## rhombohedral Ge3Pb3C2 [R3m]
DFT-PBE results
energy of formation: 0.58 eV/atom